Computed values

Compound, System, Theory, Remark, Weakening of adsorption relative to the clean surface (positive if weaker) [eV]
adsorbed CH3CHOH on Rh(111) (cyclopentadienyl precoverage 1.9 nm⁻²), 1.57 nm² cell, rev-vdW-DF2, this method missed its lab check on clean surfaces; the clean surface's cell may differ in width, 0.13
SiH2I2 on the Ni/Si-terminated (111) facet of NiSi after preadsorption of 1.9 Cp rings per nm², 1.54 nm² cell, r²SCAN+rVV10//rev-vdW-DF2, the same calculation in rev-vdW-DF2 missed its lab check on clean surfaces; an adsorbed state may be short-lived; the clean surface's cell may differ in width; it binds differently on the clean surface, 0.10
"Al(CH3)2Cl adsorption on NiAl(110) terminated by both Al and Ni, bearing 3.0 preadsorbed ethylcyclopentadienyl ligands per nm²", 1.64 nm² cell, optB88-vdW//rev-vdW-DF2, the same calculation in rev-vdW-DF2 missed its lab check on clean surfaces; it may split as it lands; the clean surface's cell may differ in width; it binds differently on the clean surface, 0.16
HCOOH adsorbed on the Ir(111) surface with 1.9 preadsorbed acetylacetonate ligands per nm², "1.61 nm² cell, acac: acetylacetonate", RPBE//rev-vdW-DF2, the same calculation in rev-vdW-DF2 missed its lab check on clean surfaces; the clean surface's cell may differ in width, 0.11
"SiH3SiH2SiH2/IrSi(011) (b < a < c setting, Si-terminated) with 8.9 Cl/nm² preadsorbed", 1.57 nm² cell, RPBE//rev-vdW-DF2, the same calculation in rev-vdW-DF2 missed its lab check on clean surfaces; an adsorbate has partly split; an adsorbed state may be short-lived, 1.56
MoF5(ads) on CO-precovered Mo(110) with a CO areal density of 10.7 × 10^14 cm⁻², 1.12 nm² cell, optB88-vdW//rev-vdW-DF2, the same calculation in rev-vdW-DF2 missed its lab check on clean surfaces; an adsorbed state may be short-lived; it may split as it lands; it binds differently on the clean surface, 2.72
SiCl4 adsorbed on Si-terminated CoSi2(111) precovered with 2.7 Me-amd per nm², "1.49 nm² cell, Me-amd: N,N'-dimethylacetamidinate", rev-vdW-DF2, this method missed its lab check on clean surfaces; the layer has a lower arrangement that the search missed; the clean surface's cell may differ in width, -0.37
Co(iPr-dad)2 adsorbed on Co/Si-terminated CoSi(100) precovered with 15.4 Si per nm², "1.56 nm² cell, iPr-dad: 1,4-diisopropyl-1,4-diazabutadiene", rev-vdW-DF2, this method missed its lab check on clean surfaces; the surface itself rearranges; an adsorbed state may be short-lived; the layer is metastable; it binds differently on the clean surface, -0.16
SiH(CH3)3 adsorbed on Ru(0001) precovered with 2.5 acac per nm², "1.59 nm² cell, acac: acetylacetonate", rev-vdW-DF2, this method missed its lab check on clean surfaces; it may split as it lands; the clean surface's cell may differ in width, -0.03
SiH3SiH2 on the Si-terminated (110) surface of Mo3Si precovered with 8.9 Cl/nm², 1.35 nm² cell, RPBE//rev-vdW-DF2, "the same calculation in rev-vdW-DF2 missed its lab check on clean surfaces; the layer rearranges into a higher form than its reference, and a lower one may exist; an adsorbate has partly split", 2.99
MoH2Cp2 adsorbed on Si-terminated tetragonal MoSi2(112) precovered with 4.8 I per nm², 1.65 nm² cell, r²SCAN+rVV10//rev-vdW-DF2, "the same calculation in rev-vdW-DF2 missed its lab check on clean surfaces; the surface itself rearranges; the layer rearranges into a higher form than its reference, and a lower one may exist; an adsorbed state may be short-lived", 0.36
AlI3 adsorbate on the Al3Sc(111) slab with mixed Al–Sc termination and a pre-existing Br adlayer of 7.7 atoms/nm², 1.16 nm² cell, rev-vdW-DF2, this method missed its lab check on clean surfaces; it binds differently on the clean surface, 1.84
Ni(CH2CHCH2)Cp adsorbed on Si-terminated NiSi2(111) precovered with 15.6 Ni per nm², 1.15 nm² cell, RPBE//rev-vdW-DF2, the same calculation in rev-vdW-DF2 missed its lab check on clean surfaces; it binds differently on the clean surface, 0.11
RhCl3 adsorbed on Si-terminated MnP-type RhSi(011) (axes b < a < c) precovered with 8.2 I per nm², 1.58 nm² cell, optB88-vdW//rev-vdW-DF2, "the same calculation in rev-vdW-DF2 missed its lab check on clean surfaces; the layer rearranges into a higher form than its reference, and a lower one may exist; an adsorbed state may be short-lived; it may split as it lands", 2.16
SiH2I2 adsorbed on Si-terminated C54-TiSi2(111) precovered with 3.9 (Cp) per nm², 1.82 nm² cell, RPBE//rev-vdW-DF2, the same calculation in rev-vdW-DF2 missed its lab check on clean surfaces; an adsorbed state may be short-lived; it may split as it lands; a pose with a barely broken bond is lower; the layer has a lower arrangement that the search missed; the clean surface's cell may differ in width; it binds differently on the clean surface, -0.07
Al(CH3)2 adsorbed on Al-terminated RuAl(100) precovered with 2.5 Me-amd per nm², "1.61 nm² cell, Me-amd: N,N'-dimethylacetamidinate", optB88-vdW//rev-vdW-DF2, the same calculation in rev-vdW-DF2 missed its lab check on clean surfaces; the clean surface's cell may differ in width, 0.17
"SiHCl3* on CH2CHCH2-precovered Ni-terminated δ-Ni2Si(100) (cell axes ordered b < a < c, 2.9 CH2CHCH2 per nm²)", 1.05 nm² cell, RPBE//rev-vdW-DF2, "the same calculation in rev-vdW-DF2 missed its lab check on clean surfaces; the layer rearranges into a higher form than its reference, and a lower one may exist; a pose with a barely broken bond is lower; an adsorbed state may be short-lived; it may split as it lands", 1.46